When VCu₃S₂Te₂ (Cmm2) is calculated with DFT-HSE06, the calculated band-gap energy is 1.31 eV. When the (010) facet of CdGePAs (Cc) (16.5-Å-thick slab) is calculated with DFT (LDA), the calculated band-gap energy is 0.71 eV.